Calculated properties

r²SCAN predicts that Cu2Nb4O11 in P1 has a volume of 12.4 Å³/atom.
the study of adsorption in HSE06+D4 (starting from r²SCAN's structures) gives the (510) surface of Ti3Al7 in C2/m an adsorption energy of hydrogen from HSE06 with the D4 dispersion correction of -1.01 eV, an adsorption energy of nitrogen from HSE06 with the D4 dispersion correction of -2.31 eV and a ΔE_H* − ΔE_N* at the HSE06-D4 level of 1.30 eV.